Computed values

yttrium interstitial in amorphous Ru70Ta30, inserted into the largest voids, then relaxed, average over sites | PBEsol on r2SCAN geometries (remark: not checked against measurements; a learned potential made the glass) | heat of solution relative to bulk Y 0.89 eV | dissolution energy at the saddle point of the lowest-barrier hop, relative to bulk Y 2.81 eV
TiAl3 intermetallic (I4/mmm), interstitial Br atom (Br_i), lowest-energy site, kick-out configuration with Br on the Al site, Br coordinated by 6 Al and 3 Ti, host Al displaced from lattice sites, Br referenced to Br2 gas | RPBE on rescaled r2SCAN geometries (remark: not checked against measurements) | E_sol (no ZPE) 4.70 eV | zero-point-corrected dissolution energy (zero-point term from r²SCAN) 4.72 eV